First-principles data

Calculations on lanthanum cuprate (La2CuO4) (I4/mmm) (using the Gd2CuO4 cell parameters) with PBEsol+SOC yield a calculated band gap Eg of 0.00 eV.